When adsorbed atomic H on Al-terminated Al3Ta(110) precovered with 8.6 × 10¹⁴ Cl atoms/cm² (simulation cell of 1.4 nm² in the surface plane) is calculated with rev-vdW-DF2 (remark: the surface itself rearranges; the layer rearranges into a lower form than its reference; the layer has a lower arrangement that the search missed; may include a further rebuilding of the surface), the shortest bond from adsorbate H to surface Ta is 1.86 Å and the shortest bond from adsorbate H to surface Al is 1.95 Å.